triclinic F12Li4Ni3 (#2)
functional: r2SCAN+U
density: 3.80 g cm⁻³
energy above the convex hull of competing phases: 19 meV per atom

hexagonal CrCs3Se3 (#193)
functional: PBE
density: 3.96 g cm⁻³
energy above the convex hull of competing phases: 57 meV per atom
cohesive energy per atom: 2.87 eV atom⁻¹

triclinic H9N3O4S2 (#1)
functional: r2SCAN
density: 1.60 g cm⁻³
energy above the convex hull of competing phases: 146 meV per atom
cohesive energy per atom: 3.55 eV atom⁻¹

tetragonal strontium digermanide (SrGe2) (#141)
functional: r2SCAN
density: 5.07 g cm⁻³
energy above the convex hull of competing phases: 40 meV per atom
cohesive energy per atom: 3.71 eV atom⁻¹
D(EF): 0.35 per eV per atom

monoclinic AuCs4CuSb2 (#12)
functional: r2SCAN+rVV10
density: 5.41 g cm⁻³
energy above the convex hull of competing phases: 25 meV per atom
cohesive energy per atom: 2.60 eV atom⁻¹

trigonal aluminum phosphate (AlPO4) (#152)
functional: r2SCAN
density: 2.14 g cm⁻³
energy above the convex hull of competing phases: 11 meV per atom
cohesive energy per atom: 5.91 eV atom⁻¹
measured: AlPO4 (berlinite (trigonal), P3121): density = 2.62 g/cm³ (from lattice parameters)

tetragonal AlGeLiNi (#139)
functional: r2SCAN
density: 5.34 g cm⁻³
cohesive energy per atom: 3.68 eV atom⁻¹
D(EF): 0.227 per eV per atom

orthorhombic C2N2S (#31)
functional: r2SCAN+D4
density: 1.41 g cm⁻³

tetragonal RbSe2Tl (#119)
functional: r2SCAN+rVV10
density: 5.90 g cm⁻³
energy above the convex hull of competing phases: 38 meV per atom
cohesive energy per atom: 2.92 eV atom⁻¹

rhombohedral CaCoLa2O6 (#148)
functional: r2SCAN+U
density: 6.13 g cm⁻³
energy above the convex hull of competing phases: 43 meV per atom

orthorhombic F2OTl2 (#62)
functional: r2SCAN
density: 9.03 g cm⁻³
cohesive energy per atom: 3.30 eV atom⁻¹
measured: F2OTl2 (cubic perovskite, Pm-3m): density = 7.94 g/cm³ (X-ray density)

UAu2Al2 (P4/nmm)
functional: r2SCAN
density: 11.42 g cm⁻³
cohesive energy per atom: 4.43 eV atom⁻¹
D(EF): 0.76 per eV per atom

hexagonal BeNaP (#194)
functional: r2SCAN
density: 2.04 g cm⁻³
cohesive energy per atom: 3.34 eV atom⁻¹

TlLa2CuO6 (P21/c)
functional: r2SCAN
density: 7.91 g cm⁻³
cohesive energy per atom: 5.27 eV atom⁻¹

monoclinic F12LuSb3 (#8)
functional: r2SCAN
density: 5.35 g cm⁻³
energy above the convex hull of competing phases: 54 meV per atom
cohesive energy per atom: 4.31 eV atom⁻¹

Sr2ScTaO6 (I4/m)
functional: r2SCAN
density: 6.30 g cm⁻³
energy above the convex hull of competing phases: -73 meV per atom
cohesive energy per atom: 6.76 eV atom⁻¹